Computed values

According to rSCAN, VTa2NbO8 in Cmmm (ε_biax = -3% in the (010) plane) has a net magnetic moment μ of 0.3 μB per atom. According to PW91, a sheet of VSnSe4 has a net magnetic moment μ of 0.2 μB per atom. At the GGA-PBEsol level, B2 FeCo shows a net magnetic moment μ of 2.2 μB per atom. When it is measured, the saturation moment per atom is 2.35 μB (CuZn type, 0 K, ordered state). At the MS2 level, Cr3SnN in R-3m shows a net magnetic moment μ of 0.0 μB per atom. According to LDA, C14 Laves phase TiFe2 has a net magnetic moment μ of 0.4 μB per atom. At the PBE+U level, Ca3Fe2O6 in I4/mmm shows a net magnetic moment μ of 0.0 μB per atom. According to GGA-PBEsol, VCuCl2F in P2/m (remark: not the ground state) has a net magnetic moment μ of 0.6 μB per atom. According to GGA-PBE, FeCo2Ni in P4/mmm has a net magnetic moment μ of 1.6 μB per atom.